Simulation summary

[r2SCAN + spin-orbit coupling] Dy2NiAs2 (P6_3/mmc, no. 194), n-type carriers (remark: The undoped crystal's own electrons and holes change the coefficient by 10 μV/K or more up to 10²¹ per cm³ at 300 K, up to 10²¹ at 600 K and up to 10²¹ at 900 K, and the second set's often at heavier doping and lower temperature too. Those values hang on the overlap, and on giving electrons and holes the same relaxation time. r2SCAN can close a real gap. In the DFT code and without spin-orbit coupling, HSE06 gives these bands no gap): Seebeck coefficient (1e+18 cm⁻³ doping, 300 K) = -8 μV K⁻¹, Seebeck coefficient (1e+19 cm⁻³ doping, 300 K) = -9 μV K⁻¹, Seebeck coefficient (1e+20 cm⁻³ doping, 300 K) = -10 μV K⁻¹, Seebeck coefficient (1e+21 cm⁻³ doping, 300 K) = -18 μV K⁻¹
[HSE06 + spin-orbit coupling] Ca3UO6 (R-3), holes: Seebeck coefficient (1e+18 cm⁻³ doping, 300 K) = 629 μV K⁻¹, Seebeck coefficient (1e+19 cm⁻³ doping, 300 K) = 432 μV K⁻¹, Seebeck coefficient (1e+20 cm⁻³ doping, 300 K) = 240 μV K⁻¹, Seebeck coefficient (1e+21 cm⁻³ doping, 300 K) = 91 μV K⁻¹
[r2SCAN + spin-orbit coupling] monoclinic strontium metaniobate, n-type carriers: Seebeck coefficient (1e+18 cm⁻³ doping, 300 K) = -639 μV K⁻¹, Seebeck coefficient (1e+19 cm⁻³ doping, 300 K) = -441 μV K⁻¹, Seebeck coefficient (1e+20 cm⁻³ doping, 300 K) = -247 μV K⁻¹, Seebeck coefficient (1e+21 cm⁻³ doping, 300 K) = -87 μV K⁻¹
[HSE06 + spin-orbit coupling] K6Si2O7 (P2_1/c, no. 14), n-type carriers: Seebeck coefficient (1e+18 cm⁻³ doping, 300 K) = -400 μV K⁻¹, Seebeck coefficient (1e+19 cm⁻³ doping, 300 K) = -210 μV K⁻¹, Seebeck coefficient (1e+20 cm⁻³ doping, 300 K) = -66 μV K⁻¹
[r2SCAN + spin-orbit coupling] AgMgGaSe3 (Cm), electrons (remark: The undoped crystal's own electrons and holes change the coefficient by 10 μV/K or more up to 10¹⁸ per cm³ at 900 K, and the second set's often at heavier doping and lower temperature too. Those values hang on the gap, and on giving electrons and holes the same relaxation time. r2SCAN usually makes a gap too narrow. HSE06 gives these bands a gap of 1.30 eV): Seebeck coefficient (1e+18 cm⁻³ doping, 300 K) = -259 μV K⁻¹, Seebeck coefficient (1e+19 cm⁻³ doping, 300 K) = -99 μV K⁻¹, Seebeck coefficient (1e+20 cm⁻³ doping, 300 K) = -29 μV K⁻¹
[HSE06 + spin-orbit coupling] Zn4TeSe2S (I-42m, no. 121), n-type carriers: Seebeck coefficient (1e+18 cm⁻³ doping, 300 K) = -250 μV K⁻¹, Seebeck coefficient (1e+19 cm⁻³ doping, 300 K) = -91 μV K⁻¹, Seebeck coefficient (1e+20 cm⁻³ doping, 300 K) = -24 μV K⁻¹
[HSE06 + spin-orbit coupling] SrO2 (C2/c), electrons: Seebeck coefficient (1e+18 cm⁻³ doping, 300 K) = -579 μV K⁻¹, Seebeck coefficient (1e+19 cm⁻³ doping, 300 K) = -381 μV K⁻¹, Seebeck coefficient (1e+20 cm⁻³ doping, 300 K) = -188 μV K⁻¹, Seebeck coefficient (1e+21 cm⁻³ doping, 300 K) = -50 μV K⁻¹
[HSE06 + spin-orbit coupling] BiInAl2S6 (C2/c, no. 15), n-type carriers: Seebeck coefficient (1e+18 cm⁻³ doping, 300 K) = -536 μV K⁻¹, Seebeck coefficient (1e+19 cm⁻³ doping, 300 K) = -340 μV K⁻¹, Seebeck coefficient (1e+20 cm⁻³ doping, 300 K) = -158 μV K⁻¹, Seebeck coefficient (1e+21 cm⁻³ doping, 300 K) = -40 μV K⁻¹
[r2SCAN + spin-orbit coupling] Nb2SbO7F (Cmmm, no. 65), n-type carriers: Seebeck coefficient (1e+18 cm⁻³ doping, 300 K) = -370 μV K⁻¹, Seebeck coefficient (1e+19 cm⁻³ doping, 300 K) = -184 μV K⁻¹, Seebeck coefficient (1e+20 cm⁻³ doping, 300 K) = -90 μV K⁻¹, Seebeck coefficient (1e+21 cm⁻³ doping, 300 K) = -70 μV K⁻¹
[r2SCAN + spin-orbit coupling] Zn3TeSe2 (Cc, no. 9), n-type carriers: Seebeck coefficient (1e+18 cm⁻³ doping, 300 K) = -229 μV K⁻¹, Seebeck coefficient (1e+19 cm⁻³ doping, 300 K) = -79 μV K⁻¹, Seebeck coefficient (1e+20 cm⁻³ doping, 300 K) = -22 μV K⁻¹
[HSE06 + spin-orbit coupling] Li3Ba2TaN4 (C2/c), holes: Seebeck coefficient (1e+18 cm⁻³ doping, 300 K) = 730 μV K⁻¹, Seebeck coefficient (1e+19 cm⁻³ doping, 300 K) = 532 μV K⁻¹, Seebeck coefficient (1e+20 cm⁻³ doping, 300 K) = 334 μV K⁻¹, Seebeck coefficient (1e+21 cm⁻³ doping, 300 K) = 144 μV K⁻¹
[HSE06 + spin-orbit coupling] magnesium arsenate (P2_1/c, no. 14), free holes (remark: The holes are so heavy that they may hop rather than move in bands, which the calculation assumes): Seebeck coefficient (1e+18 cm⁻³ doping, 300 K) = 829 μV K⁻¹, Seebeck coefficient (1e+19 cm⁻³ doping, 300 K) = 630 μV K⁻¹, Seebeck coefficient (1e+20 cm⁻³ doping, 300 K) = 432 μV K⁻¹, Seebeck coefficient (1e+21 cm⁻³ doping, 300 K) = 234 μV K⁻¹
[HSE06 + spin-orbit coupling] Al2GeO (I-42d, no. 122), free holes: Seebeck coefficient (1e+18 cm⁻³ doping, 300 K) = 11 μV K⁻¹, Seebeck coefficient (1e+19 cm⁻³ doping, 300 K) = 13 μV K⁻¹, Seebeck coefficient (1e+20 cm⁻³ doping, 300 K) = 27 μV K⁻¹, Seebeck coefficient (1e+21 cm⁻³ doping, 300 K) = 27 μV K⁻¹
[r2SCAN + spin-orbit coupling] DyIrSi3 (I4mm, no. 107), n-type carriers (remark: The undoped crystal's own electrons and holes change the coefficient by 10 μV/K or more up to 10²¹ per cm³ at 300 K, up to 10²¹ at 600 K and up to 10²¹ at 900 K, and the second set's often at heavier doping and lower temperature too. Those values, of which some even have their sign reversed, hang on the overlap, and on giving electrons and holes the same relaxation time. In the DFT code and without spin-orbit coupling, HSE06 gives these bands no gap): Seebeck coefficient (1e+18 cm⁻³ doping, 300 K) = 2 μV K⁻¹, Seebeck coefficient (1e+19 cm⁻³ doping, 300 K) = 2 μV K⁻¹, Seebeck coefficient (1e+20 cm⁻³ doping, 300 K) = 2 μV K⁻¹, Seebeck coefficient (1e+21 cm⁻³ doping, 300 K) = 0 μV K⁻¹
[r2SCAN + spin-orbit coupling] calcium acid pyrophosphate (C2/c, no. 15), n-type carriers: Seebeck coefficient (1e+18 cm⁻³ doping, 300 K) = -411 μV K⁻¹, Seebeck coefficient (1e+19 cm⁻³ doping, 300 K) = -220 μV K⁻¹, Seebeck coefficient (1e+20 cm⁻³ doping, 300 K) = -72 μV K⁻¹
[HSE06 + spin-orbit coupling] AlWO4 (C2/m, no. 12), free holes (remark: The holes are so heavy that they may hop rather than move in bands, which the calculation assumes): Seebeck coefficient (1e+18 cm⁻³ doping, 300 K) = 816 μV K⁻¹, Seebeck coefficient (1e+19 cm⁻³ doping, 300 K) = 618 μV K⁻¹, Seebeck coefficient (1e+20 cm⁻³ doping, 300 K) = 419 μV K⁻¹, Seebeck coefficient (1e+21 cm⁻³ doping, 300 K) = 219 μV K⁻¹
[HSE06 + spin-orbit coupling] CaSc2Se4 (P2/m, no. 10), free holes: Seebeck coefficient (1e+18 cm⁻³ doping, 300 K) = 397 μV K⁻¹, Seebeck coefficient (1e+19 cm⁻³ doping, 300 K) = 210 μV K⁻¹, Seebeck coefficient (1e+20 cm⁻³ doping, 300 K) = 80 μV K⁻¹, Seebeck coefficient (1e+21 cm⁻³ doping, 300 K) = 30 μV K⁻¹
[r2SCAN + spin-orbit coupling] thorium oxyselenide (P4/nmm, no. 129), free holes (remark: The undoped crystal's own electrons and holes change the coefficient by 10 μV/K or more up to 10¹⁸ per cm³ at 900 K, and the second set's often at heavier doping and lower temperature too. Those values hang on the gap, and on giving electrons and holes the same relaxation time. r2SCAN usually makes a gap too narrow. HSE06 gives these bands a gap of 1.36 eV): Seebeck coefficient (1e+18 cm⁻³ doping, 300 K) = 391 μV K⁻¹, Seebeck coefficient (1e+19 cm⁻³ doping, 300 K) = 209 μV K⁻¹, Seebeck coefficient (1e+20 cm⁻³ doping, 300 K) = 99 μV K⁻¹, Seebeck coefficient (1e+21 cm⁻³ doping, 300 K) = 29 μV K⁻¹
[HSE06 + spin-orbit coupling] Ba2AgScO4 (P4/mmm, no. 123), n-type carriers: Seebeck coefficient (1e+18 cm⁻³ doping, 300 K) = -612 μV K⁻¹, Seebeck coefficient (1e+19 cm⁻³ doping, 300 K) = -415 μV K⁻¹, Seebeck coefficient (1e+20 cm⁻³ doping, 300 K) = -224 μV K⁻¹, Seebeck coefficient (1e+21 cm⁻³ doping, 300 K) = -66 μV K⁻¹
[r2SCAN + spin-orbit coupling] BaIr4S8 (C2/m, no. 12), free holes (remark: The undoped crystal's own electrons and holes change the coefficient by 10 μV/K or more up to 10¹⁹ per cm³ at 900 K, and the second set's often at heavier doping and lower temperature too. Those values hang on the gap, and on giving electrons and holes the same relaxation time. r2SCAN usually makes a gap too narrow. HSE06 gives these bands a gap of 1.61 eV): Seebeck coefficient (1e+18 cm⁻³ doping, 300 K) = 652 μV K⁻¹, Seebeck coefficient (1e+19 cm⁻³ doping, 300 K) = 456 μV K⁻¹, Seebeck coefficient (1e+20 cm⁻³ doping, 300 K) = 270 μV K⁻¹, Seebeck coefficient (1e+21 cm⁻³ doping, 300 K) = 106 μV K⁻¹
[r2SCAN + spin-orbit coupling] KSc2F7 (Cmmm), electrons: Seebeck coefficient (1e+18 cm⁻³ doping, 300 K) = -650 μV K⁻¹, Seebeck coefficient (1e+19 cm⁻³ doping, 300 K) = -452 μV K⁻¹, Seebeck coefficient (1e+20 cm⁻³ doping, 300 K) = -258 μV K⁻¹, Seebeck coefficient (1e+21 cm⁻³ doping, 300 K) = -95 μV K⁻¹
[r2SCAN + spin-orbit coupling] BaMgSi (P4/nmm, no. 129), n-type carriers (remark: The undoped crystal's own electrons and holes change the coefficient by 10 μV/K or more up to 10²⁰ per cm³ at 300 K, up to 10²⁰ at 600 K and up to 10²⁰ at 900 K, and the second set's often at heavier doping and lower temperature too. Those values, of which some even have their sign reversed, hang on the overlap, and on giving electrons and holes the same relaxation time. r2SCAN can close a real gap. HSE06 gives these bands no gap): Seebeck coefficient (1e+18 cm⁻³ doping, 300 K) = 11 μV K⁻¹, Seebeck coefficient (1e+19 cm⁻³ doping, 300 K) = 11 μV K⁻¹, Seebeck coefficient (1e+20 cm⁻³ doping, 300 K) = 8 μV K⁻¹, Seebeck coefficient (1e+21 cm⁻³ doping, 300 K) = -16 μV K⁻¹
[r2SCAN + spin-orbit coupling] Nb2NiSe2S4 (C2/m, no. 12), free holes (remark: The undoped crystal's own electrons and holes change the coefficient by 10 μV/K or more up to 10²¹ per cm³ at 300 K, up to 10²¹ at 600 K and up to 10²¹ at 900 K, and the second set's often at heavier doping and lower temperature too. Those values, of which some even have their sign reversed, hang on the overlap, and on giving electrons and holes the same relaxation time. r2SCAN can close a real gap. HSE06 gives these bands no gap): Seebeck coefficient (1e+18 cm⁻³ doping, 300 K) = -5 μV K⁻¹, Seebeck coefficient (1e+19 cm⁻³ doping, 300 K) = -5 μV K⁻¹, Seebeck coefficient (1e+20 cm⁻³ doping, 300 K) = -6 μV K⁻¹, Seebeck coefficient (1e+21 cm⁻³ doping, 300 K) = -23 μV K⁻¹
[HSE06 + spin-orbit coupling] Ba2HfZrS6 (Fm-3m), electrons: Seebeck coefficient (1e+18 cm⁻³ doping, 300 K) = -456 μV K⁻¹, Seebeck coefficient (1e+19 cm⁻³ doping, 300 K) = -266 μV K⁻¹, Seebeck coefficient (1e+20 cm⁻³ doping, 300 K) = -118 μV K⁻¹, Seebeck coefficient (1e+21 cm⁻³ doping, 300 K) = -35 μV K⁻¹